As measured, HgS (P3221) has a band gap of 2.1 eV (red HgS).
Q: What does HISS give for cinnabar (HgS)?
A: The calculated maximum gap around the Fermi energy is 2.687 eV and the calculated energy gap between occupied and unoccupied states is 2.687 eV.

Q: What does DFT-LDA give for a neutral vacant P site (site 1 of 3) in Al₇P₆As in Imm2 (28-atom cell) (remark: doubtful)?
A: The calculated maximum gap around the Fermi energy is 0.301 eV.

Task: estimate the r²SCAN+rVV10 result for As substituting for O (site 3 of 3) in ZrSi2O6 in C2/c (1 in 24).
Answer: calculated maximum gap around the Fermi energy 1.595 eV and calculated energy gap between occupied and unoccupied states 1.595 eV

Task: estimate the HSE06 hybrid DFT result for AlIn₂P₃ in C222.
Answer: calculated maximum gap around the Fermi energy 2.171 eV and calculated energy gap between occupied and unoccupied states 2.171 eV

Q: What does EV93 give for Sr on the Rb site in CuRbO in I4/mmm (1 in 12) (remark: doubtful: the moment doesn't fit the electron count, so bands are partly filled on this k-mesh)?
A: The calculated maximum gap around the Fermi energy is 1.137 eV and the calculated energy gap between occupied and unoccupied states is 0.000 eV.

Q: What does HSE06 hybrid DFT give for CuBC₄N₄ in P4̄3m?
A: The calculated maximum gap around the Fermi energy is 4.829 eV and the calculated energy gap between occupied and unoccupied states is 4.829 eV.

Q: What does HSE06 hybrid DFT give for Ca3NbN3 in Cmcm?
A: The calculated maximum gap around the Fermi energy is 1.250 eV and the calculated energy gap between occupied and unoccupied states is 1.250 eV.

Task: estimate the HSE12 result for AlGa₃P₄ in P1̄.
Answer: calculated maximum gap around the Fermi energy 1.563 eV and calculated energy gap between occupied and unoccupied states 1.563 eV

Task: estimate the HSE06 hybrid DFT result for Zn on the Al site in AlAgSiS₄ in I4̄ (1 in 5).
Answer: calculated maximum gap around the Fermi energy 3.841 eV, calculated energy gap between occupied and unoccupied states 0.000 eV, total spin moment per cell 0.996 μB and maximum site-projected spin moment 0.054 μB

Task: estimate the r2SCAN meta-GGA result for Co substituting for V in VIn2AlO6 in R3 (1 in 4).
Answer: calculated maximum gap around the Fermi energy 0.670 eV and calculated energy gap between occupied and unoccupied states 0.000 eV

Q: What does BLYP give for Al₂₅Te₂P₂₇ in R3m (far pair)?
A: The calculated maximum gap around the Fermi energy is 0.234 eV and the calculated energy gap between occupied and unoccupied states is 0.000 eV.

Q: What does DD-RSH-CAM give for Li3ScB2O6 in P21/c?
A: The calculated maximum gap around the Fermi energy is 9.364 eV and the calculated energy gap between occupied and unoccupied states is 9.364 eV.

Q: What does DFT-LDA give for RbSbS₂ in P1̄?
A: The calculated maximum gap around the Fermi energy is 1.806 eV and the calculated energy gap between occupied and unoccupied states is 1.806 eV.

Q: What does r2SCAN meta-GGA give for InAl3As3Sb in P1?
A: The calculated maximum gap around the Fermi energy is 1.210 eV and the calculated energy gap between occupied and unoccupied states is 1.210 eV.

Task: estimate the PBEsol+SOC result for Nb on the Si site (6-fold site) in benitoite-type BaSi₄O₉ (1 in 8).
Answer: calculated maximum gap around the Fermi energy 3.548 eV and calculated energy gap between occupied and unoccupied states 0.000 eV

When undoped MgTe (phase not stated) is measured, the band gap is 3.5 eV (approximate).
Q: What does HSE06 hybrid DFT give for Ca substituting for Mg in NiAs-type MgTe in P63/mmc (1 in 24)?
A: The calculated maximum gap around the Fermi energy is 1.568 eV and the calculated energy gap between occupied and unoccupied states is 1.568 eV.